Computed values

| formula | case | functional | remark | result |
|---|---|---|---|---|
| a-HfO2 with OH coverage of 6.7 nm⁻² | Cl atom (in Cl5W; bonded to W; Cl-W 2.27 Å; one of 3 alike) of reacted WCl6 (split into Cl5W (on Hf and O) and Cl (on Hf)), adsorbed at an areal density of 0.84/nm² | r²SCAN on r²SCAN+rVV10 geometries | one small patch, and a learned potential made the glass; other products may be lower; less sure, as electrons probably drifted into a level that the hole pulls down | q_Bader(Cl) with the core hole (hole charge included) 0.12 e; Bader electrons gained by the adsorbate upon core-hole creation (overestimates the charge transfer) 0.18 |
| clean Cu(111) | Cl atom (bonded to 3 Cu of the surface) of the adsorbed product of the step WCl5 → WCl4* + Cl*, adsorbed at an areal density of 1.14/nm² | r²SCAN on r²SCAN+rVV10 geometries | may be in another magnetic state; the product may have lower forms | Bader effective charge of chlorine in the ground state -0.53 e; q_Bader(Cl) with the core hole (hole charge included) -0.01 e; Bader electrons gained by the adsorbate upon core-hole creation (overestimates the charge transfer) 0.66 |
| clean Ta(110) | Cl atom (bonded to 3 Ta of the surface) of the adsorbed product of the step AlCl3 → AlCl2* + Cl*, adsorbed at an areal density of 0.81/nm² | r²SCAN on r²SCAN+rVV10 geometries | the product may have lower forms | Bader effective charge of chlorine in the ground state -0.73 e; q_Bader(Cl) with the core hole (hole charge included) -0.17 e; Bader electrons gained by the adsorbate upon core-hole creation (overestimates the charge transfer) 0.49 |
| bare Mo(110) | Cl atom (bonded to W, and to 3 Mo of the surface; one of 2 alike) of intact adsorbed WOCl4, coverage 0.89 per nm² | r²SCAN on r²SCAN+rVV10 geometries | partly dissociated, with a bond stretched by over 18%; at best metastable, as a reacted form is lower | Bader effective charge of chlorine in the ground state -0.61 e; q_Bader(Cl) with the core hole (hole charge included) -0.11 e; Bader electrons gained by the adsorbate upon core-hole creation (overestimates the charge transfer) 0.64; highest minus lowest initial-state Cl 2p3/2 core-level shift (CLS) among like atoms 0.16 eV |